First-principles data

1. Si transport along the coincidence interface of Rh(111) with SiO2(0001) (α-quartz, O-terminated), 13:4 supercell match, relative rotation 13.9°, with the strain (-1.5% and -1.5%) applied to SiO2: RPBE (remark: the same calculation in r2SCAN missed its lab check; an idealized interface; metastable, as the host can rebuild around the defect) segregation energy, E_seg, with respect to the most stable bulk site in Rh (negative for attraction) -3.13 eV